Simulation summary

Within the RPA on the volume (on PBEsol's orbitals), ordered CsI0.8Br0.2 (space group P4/mmm) is found to have a V_0 (RPA) of 45.00 Å^3/atom.